DFT-r2SCAN gives Mn4Lu4B13C3 (No. 6) a shear modulus of 192 GPa and a Young's modulus of 443 GPa.

DFT-r2SCAN predicts that CuVMo3S8 (copper vanadium molybdenum sulfide) (No. 14) has a shear modulus of 42 GPa and a Young's modulus of 104 GPa.

DFT-r2SCAN gives Pa3Zr2N5 (protactinium zirconium nitride) (No. 166) a shear modulus of 111 GPa and a Young's modulus of 288 GPa.

DFT-r2SCAN predicts that NiCo2W2TaB3 (No. 14) has a shear modulus of 203 GPa and a Young's modulus of 507 GPa.